First-principles data

With HSE06, we obtain for Sb in place of Si at the interface of SiO2 on Si(001), abrupt model (1.69×10¹⁴ per cm²) (remark: a nearly equal site gives another shift; energies inside the oxide are probably several eV too high; an idealized interface; this method failed its lab check) an energy with respect to the main interfacial site when replacing Si in the silicon interior of -0.17 eV, a relative energy (Si site in the 3rd Si atomic layer vs. main interface site) of 0.00 eV, an energy for Si-site substitution in the second atomic layer of Si with respect to the main interfacial site of 0.10 eV and an energy difference ΔE (Si site in the bulk-like region of SiO2 minus main interfacial site) of 5.04 eV.